First-principles data

- (100) MgY₂Ga₂ surface (P4/mbm), film thickness 7.3 Å: PBEsol (remark: doubtful) density of states within about 0.2 eV of the Fermi level 1.055 states/eV per atom
- (100) LaRhGa surface (P4/nmm), film thickness 8.6 Å: WC (remark: doubtful: it includes the strain energy of another functional's geometry) surface energy 1.19 J/m2